At the HSE06+D3 level, SeO2Cl2 (No. 43) (remark: doubtful: it relaxed to a cell whose proportions differ from the given one's by over 8%) shows a computed Eg of 4.30 eV. According to HSE06 hybrid DFT, ZrBi2Ag2O4Se2 (No. 139) (under biaxial strain of +1.5% in the (001) plane, other dimensions fixed) has a computed Eg of 1.27 eV. At the HSE06 hybrid DFT level, MnAs2O6 (P-31m) (spins up-up-down) shows a computed Eg of 3.10 eV. According to HSE06 hybrid DFT, BaPbAu2As2 (P-3m1) (+1.6% biaxial strain in the (11-20) plane) has a computed Eg of 0.00 eV. At the r2SCANh level, Cu4Sb4Se3STe4 (Pm) shows a computed Eg of 0.96 eV. At the GGA-PBEsol level, Al2Sc2YN5 (No. 160) (-3% biaxial strain parallel to (0001)) shows a computed Eg of 0.00 eV. According to r2SCAN meta-GGA, AgCu3 (No. 221) (in the Pt3Ag lattice) has a computed Eg of 0.00 eV. At the HSE06 hybrid DFT level, CoMn2Ge (No. 216) (pressure: 16 GPa) shows a computed Eg of 0.00 eV. According to HSEsol, TaMoTiC3 (No. 156) (-2% uniaxial deformation along [0001]) has a computed Eg of 0.00 eV. According to HISS, CI2Se4 (Pna21) (at 6 GPa) has a computed Eg of 2.26 eV. According to r2SCAN meta-GGA, Tl3AgNa2S6 (No. 12) (under biaxial strain of +2.25% in the (001) plane, other dimensions fixed) has a computed Eg of 0.35 eV. According to DSH, CdGeO3 perovskite has a computed Eg of 3.62 eV. According to TASK, wolframite TaInO4 (+0.5% biaxial strain parallel to (001)) has a computed Eg of 4.92 eV. At the GGA-PBEsol level, Mg4ZrHf (No. 71) shows a computed Eg of 0.00 eV. According to r2SCAN meta-GGA, ZrHfGe2O8 (No. 111) has a computed Eg of 1.70 eV. According to r2SCAN meta-GGA, AgLuBaS3 (No. 63) (-0.5% biaxial strain parallel to (001)) has a computed Eg of 1.95 eV. At the GGA-PBEsol level, NaAlCr2O8 (C2/m) shows a computed Eg of 2.10 eV. According to HSE06 hybrid DFT, Ni2Si (No. 225) (in the Pd2Si lattice) has a computed Eg of 0.00 eV. In experiments on unstrained Ni2Si (Pnma), the band gap is 0 eV (metallic, no gap). According to HSE06 hybrid DFT, TiSb3P (No. 6) (+2% uniaxial deformation along [010]) has a computed Eg of 0.00 eV. At the r2SCAN meta-GGA level, Ag2PbSiO4 (I-4) (at 4 GPa) shows a computed Eg of 1.75 eV. At the r2SCAN meta-GGA level, Co5Al (P-62m) (at 4 GPa) shows a computed Eg of 0.00 eV. According to GGA-PBEsol, Ni2CuCr (No. 22) has a computed Eg of 0.00 eV. According to TM, MoTa7 (No. 139) (under biaxial strain of +1.5% in the (001) plane, other dimensions fixed) has a computed Eg of 0.00 eV. At the HSE06 hybrid DFT level, AgMoCl6 (No. 148) (under uniaxial strain of +2% in the [1-100] direction, other dimensions fixed) (remark: doubtful) shows a computed Eg of 0.81 eV.